[HSE06] m-hafnium oxide, Hf-site Ir (IrHf), charge +2, spin 3/2, about C1 symmetry, nucleus: Hf with 7 O at 2.02 to 2.40 Å, 3.39 Å from the atom with the most spin (remark: hardly checked against measurements for such a metal; the ground state is unsure; the isotropic part lacks core polarization): isotropic component of the ¹⁷⁷Hf hyperfine tensor = 5.18 MHz, axial part (A∥ − A_iso)/2 of the ¹⁷⁷Hf hyperfine tensor = 0.63 MHz